Computed values

## HfPd₅In₄ (P4/mmm, No. 123), (110) surface, 4.7 Å thick layer
BEEF-vdW results
average DOS within approximately ±0.2 eV of the Fermi level: 0.525 states/eV per atom

## Ba2Al (C2/m), (010) surface, 9.1 Å film
r²SCAN results
average DOS within approximately ±0.2 eV of the Fermi level: 1.158 states/eV per atom